Calculated properties

formula  space group  method  result
Hf2Sn  I4/mcm, #140  PET-MAD-S 1.6 (machine-learned potential)  cell volume per atom 22.0 Å³/atom
MoPtPd  Imm2, #44  WC  D(E) averaged from about 0.4 eV below to about 0.4 eV above EF 0.639 states/eV per atom
Pt2B  P4/mmm, #123  DFT (PBEsol)  ΔHf -0.11 eV atom⁻¹
hexagonal MgB2  -  DFT (PBEsol)  D(E) averaged from about 0.4 eV below to about 0.4 eV above EF 0.228 states/eV per atom